Computed values

GGA-PBEsol run on cubic intermetallic TaCo2 [Fd-3m], in the ferromagnetic phase finished: computed band gap Eg = 0.00 eV